DFT results

[r²SCAN+rVV10] Ge(110):H (1 H per top Ge), etch step (*Ge)(*GeH)2Ge• + COF2(g) → (*Ge)(*GeH)2GeF + COF(g) (the dangling bond taking F from COF2), 1.36 nm² cell: outward dipole moment of the cell at the TS relative to the unreacted surface = -0.35 e Å, Hirshfeld charge at the saddle point on the Ge atom taking part in the reaction = 0.11 e, Hirshfeld charge at the saddle point on the C atom taking part in the reaction = 0.23 e, Hirshfeld charge at the saddle point on the F atom taking part in the reaction = -0.12 e, outward dipole difference per cell, μ_final − μ_initial, between the surfaces after and before the step, with any gaseous product desorbed = -0.14 e Å